Compound & Case & Functional & Remark & Result \\
\hline
amorphous 4:1:1 indium-gallium-zinc oxide & Zn atom (bonded to 4 O; 3.61 Å from the defect) at an O vacancy holding one H (charge -1; as H on metal; the missing O was bonded to 2 In and 2 Ga; nearest metals Ga at 1.8 Å, Ga at 2.2 Å, In at 2.3 Å, In at 2.3 Å and Ga at 3.4 Å) & LAK on r²SCAN geometries & such values missed their lab check; a learned potential made the glass; the structure isn't a minimum in HSE06; it may ionize in a larger cell; metals trap two of the electrons, and in HSE06 such forms are almost never as stable as charge +1; the sign means little, as η is near 1 & C_Q(⁶⁷Zn) -20.4 MHz \\
underdense amorphous InGaZnO4 of density 4.75 g/cm³ & Zn atom (bonded to 4 O; 3.22 Å from the defect) at interstitial H (charge -1; as a hydroxyl; nearest metals Zn at 2.4 Å, In at 2.6 Å, In at 2.6 Å, In at 2.9 Å and Zn at 3.2 Å) & LAK on r²SCAN geometries & such values missed their lab check; a learned potential made the glass; it may ionize in a larger cell; metals trap two of the electrons, and in HSE06 such forms are almost never as stable as charge +1; the sign means little, as η is near 1 & C_Q(⁶⁷Zn) 20.4 MHz \\
amorphous In-Zn oxide (In:Zn = 1:3) & Zn atom (bonded to 5 O at 1.96 to 2.32 Å), defect-free, quenched sample 4 & LAK on r²SCAN geometries & such values missed their lab check; a learned potential made the glass & C_Q(⁶⁷Zn) -23.5 MHz \\
amorphous 4:2:3 indium-gallium-zinc oxide & Zn atom (bonded to 4 O; 3.49 Å from the defect) at an O vacancy (charge 0; the missing O was bonded to 2 In and 2 Ga; nearest metals Ga at 1.5 Å, Ga at 1.9 Å, In at 2.4 Å, In at 2.5 Å and Zn at 3.5 Å) & r²SCAN & such values missed their lab check; a learned potential made the glass; it may ionize in a larger cell & C_Q(⁶⁷Zn) -22.1 MHz; electric-field-gradient (EFG) asymmetry η 0.39 \\